{"compound": "C9H20Cl4N4O2Si", "space_group": "P21", "method": "r²SCAN+rVV10", "electron density of states mass [m_e]": 4.7, "effective density of conduction states at 300 K [per cm³]": 2.6e+20, "distance to the next conduction band [eV]": 0.00, "hole mass [m_e]": 9.2, "hole density of states mass [m_e]": 9.3, "effective density of valence states at 300 K [per cm³]": 7.2e+20}
{"compound": "MgAl2Te2Se2", "space_group": "C2", "method": "r²SCAN+rVV10", "electron density of states mass [m_e]": 0.36, "effective density of conduction states at 300 K [per cm³]": 5.3e+18, "distance to the next conduction band [eV]": 0.57, "hole mass [m_e]": 0.87, "hole density of states mass [m_e]": 3.7, "effective density of valence states at 300 K [per cm³]": 1.8e+20}
{"compound": "CrPaTaO6", "space_group": "C2/c", "method": "r²SCAN+U", "electron density of states mass [m_e]": 11, "effective density of conduction states at 300 K [per cm³]": 8.9e+20, "distance to the next conduction band of its spin [eV]": 0.00, "distance to the conduction bottom of the other spin [eV]": 0.12, "hole mass [m_e]": 6.1, "hole density of states mass [m_e]": 6.2}
{"compound": "SiO₂", "space_group": "P2₁2₁2₁, #19", "method": "r²SCAN", "electron density of states mass [m_e]": 0.56, "effective density of conduction states at 300 K [per cm³]": 1e+19, "distance to the next conduction band [eV]": 0.00, "hole mass [m_e]": 5.5, "hole density of states mass [m_e]": 7.9, "effective density of valence states at 300 K [per cm³]": 5.6e+20}
{"compound": "SrP₃", "space_group": "C2/m, #12", "method": "r²SCAN", "electron density of states mass [m_e]": 0.58, "effective density of conduction states at 300 K [per cm³]": 1.1e+19, "distance to the next conduction band [eV]": 0.45, "hole mass [m_e]": 0.62, "hole density of states mass [m_e]": 1.9, "effective density of valence states at 300 K [per cm³]": 6.6e+19}
{"compound": "C₁₃H₁₄Cl₂SiZr", "space_group": "P1̄, #2", "method": "r²SCAN+rVV10", "electron density of states mass [m_e]": 4.3, "effective density of conduction states at 300 K [per cm³]": 2.3e+20, "distance to the next conduction band [eV]": 0.02, "hole mass [m_e]": 3.1, "hole density of states mass [m_e]": 7.7, "effective density of valence states at 300 K [per cm³]": 5.4e+20}
{"compound": "Rb₂TiBr₂Cl₄", "space_group": "I4/mmm, #139", "method": "r²SCAN+rVV10", "electron density of states mass [m_e]": 6.7, "effective density of conduction states at 300 K [per cm³]": 4.3e+20, "distance to the next conduction band [eV]": 0.00, "hole mass [m_e]": 1.6, "hole density of states mass [m_e]": 4.0, "effective density of valence states at 300 K [per cm³]": 2e+20}
{"compound": "NaGe3P3", "space_group": "Pmc21", "method": "r²SCAN", "electron density of states mass [m_e]": 0.40, "effective density of conduction states at 300 K [per cm³]": 6.5e+18, "distance to the next conduction band [eV]": 0.58, "hole mass [m_e]": 0.94, "hole density of states mass [m_e]": 2.2, "effective density of valence states at 300 K [per cm³]": 8.1e+19}
{"compound": "Nd2CuO4", "space_group": "Cmce", "method": "r²SCAN", "electron density of states mass [m_e]": 4.1, "effective density of conduction states at 300 K [per cm³]": 2.1e+20, "distance to the next conduction band of its spin [eV]": 2.75, "hole mass [m_e]": 1.4, "hole density of states mass [m_e]": 4.8, "effective density of valence states at 300 K [per cm³]": 2.7e+20}
{"compound": "rock-salt AgF", "space_group": "Fm-3m", "method": "HSE06 + spin-orbit coupling", "electron density of states mass [m_e]": 0.43, "effective density of conduction states at 300 K [per cm³]": 7e+18, "hole mass [m_e]": 1.6, "hole density of states mass [m_e]": 16, "effective density of valence states at 300 K [per cm³]": 1.6e+21}
{"compound": "ScGe2TaO8", "space_group": "I-4m2", "method": "r²SCAN", "electron density of states mass [m_e]": 2.9, "effective density of conduction states at 300 K [per cm³]": 1.2e+20, "distance to the next conduction band [eV]": 0.78, "hole mass [m_e]": 3.1, "hole density of states mass [m_e]": 4.6, "effective density of valence states at 300 K [per cm³]": 2.4e+20}
{"compound": "Li3Ce2AgS6", "space_group": "C2/m", "method": "r²SCAN", "electron density of states mass [m_e]": 35, "effective density of conduction states at 300 K [per cm³]": 5.1e+21, "distance to the next conduction band [eV]": 0.00, "hole mass [m_e]": 0.86, "hole density of states mass [m_e]": 2.3, "effective density of valence states at 300 K [per cm³]": 8.9e+19}
{"compound": "Na₂MnCl₄", "space_group": "Cmmm, #65", "method": "r²SCAN+U+rVV10", "electron density of states mass [m_e]": 4.9, "effective density of conduction states at 300 K [per cm³]": 2.7e+20, "distance to the next conduction band of its spin [eV]": 0.39, "hole mass [m_e]": 2.6, "hole density of states mass [m_e]": 6.7, "effective density of valence states at 300 K [per cm³]": 4.4e+20}
{"compound": "SrCu₂GeSe₄", "space_group": "Ama2, #40", "method": "r²SCAN", "electron density of states mass [m_e]": 0.97, "effective density of conduction states at 300 K [per cm³]": 2.4e+19, "distance to the next conduction band [eV]": 0.49, "hole mass [m_e]": 1.0, "hole density of states mass [m_e]": 1.8, "effective density of valence states at 300 K [per cm³]": 6.1e+19}
{"compound": "Mg₃AsN", "space_group": "R3̄c, #167", "method": "r²SCAN", "electron density of states mass [m_e]": 0.75, "effective density of conduction states at 300 K [per cm³]": 1.6e+19, "distance to the next conduction band [eV]": 0.00, "hole mass [m_e]": 0.59, "hole density of states mass [m_e]": 0.64, "effective density of valence states at 300 K [per cm³]": 1.3e+19}
{"compound": "Na₃Tm₃TeSe₈", "space_group": "R3̄m, #166", "method": "r²SCAN+rVV10", "electron density of states mass [m_e]": 0.84, "effective density of conduction states at 300 K [per cm³]": 1.9e+19, "distance to the next conduction band [eV]": 1.04, "hole mass [m_e]": 0.91, "hole density of states mass [m_e]": 4.4, "effective density of valence states at 300 K [per cm³]": 2.3e+20}
{"compound": "C₈H₄F₃N", "space_group": "P2₁/c, #14", "method": "r²SCAN+rVV10", "electron density of states mass [m_e]": 13, "effective density of conduction states at 300 K [per cm³]": 1.2e+21, "distance to the next conduction band [eV]": 0.00, "hole mass [m_e]": 3.5, "hole density of states mass [m_e]": 7.8, "effective density of valence states at 300 K [per cm³]": 5.4e+20}
{"compound": "C₁₁H₉N₃O", "space_group": "P1̄, #2", "method": "r²SCAN+rVV10", "electron density of states mass [m_e]": 13, "effective density of conduction states at 300 K [per cm³]": 1.2e+21, "distance to the next conduction band [eV]": 0.06, "hole mass [m_e]": 9.7, "hole density of states mass [m_e]": 8.0, "effective density of valence states at 300 K [per cm³]": 5.7e+20}
{"compound": "SrMgCu₂H₆", "space_group": "C2/c, #15", "method": "r²SCAN", "electron density of states mass [m_e]": 0.41, "effective density of conduction states at 300 K [per cm³]": 6.7e+18, "distance to the next conduction band [eV]": 1.16, "hole mass [m_e]": 0.79, "hole density of states mass [m_e]": 0.75, "effective density of valence states at 300 K [per cm³]": 1.6e+19}
{"compound": "NaMnScF6", "space_group": "P42nm", "method": "r²SCAN+U", "electron density of states mass [m_e]": 1.3, "effective density of conduction states at 300 K [per cm³]": 3.8e+19, "distance to the next conduction band of its spin [eV]": 0.01, "distance to the conduction bottom of the other spin [eV]": 0.09, "hole mass [m_e]": 9.5, "hole density of states mass [m_e]": 14}
{"compound": "Li₂ScInS₄", "space_group": "P2/m, #10", "method": "r²SCAN", "electron density of states mass [m_e]": 1.0, "effective density of conduction states at 300 K [per cm³]": 2.5e+19, "distance to the next conduction band [eV]": 0.99, "hole mass [m_e]": 0.99, "hole density of states mass [m_e]": 4.3, "effective density of valence states at 300 K [per cm³]": 2.2e+20}
{"compound": "Ga4SnSb2Se", "space_group": "I-42m", "method": "r²SCAN+rVV10", "electron density of states mass [m_e]": 0.046, "effective density of conduction states at 300 K [per cm³]": 2.5e+17, "distance to the next conduction band [eV]": 0.64, "hole mass [m_e]": 0.33, "hole density of states mass [m_e]": 0.47, "effective density of valence states at 300 K [per cm³]": 8.1e+18}
{"compound": "BaB2Se4", "space_group": "Cc", "method": "r²SCAN+rVV10", "electron density of states mass [m_e]": 2.2, "effective density of conduction states at 300 K [per cm³]": 8e+19, "distance to the next conduction band [eV]": 0.53, "hole mass [m_e]": 1.8, "hole density of states mass [m_e]": 1.8, "effective density of valence states at 300 K [per cm³]": 6.2e+19}
{"compound": "CsCeTiS₄", "space_group": "P2₁/m, #11", "method": "r²SCAN+rVV10", "electron density of states mass [m_e]": 17, "effective density of conduction states at 300 K [per cm³]": 1.7e+21, "distance to the next conduction band of its spin [eV]": 0.00, "distance to the conduction bottom of the other spin [eV]": 0.31, "hole density of states mass [m_e]": 20, "effective density of valence states at 300 K [per cm³]": 2.2e+21}